DFT results

According to HSE06, ordered Zn0.75Cd0.25Te (space group P-43m) (remark: doubtful: it includes the strain energy of another functional's geometry) has an enthalpy of mixing ΔH_mix from the F-43m end members ZnTe and CdTe of 8.049 meV per atom.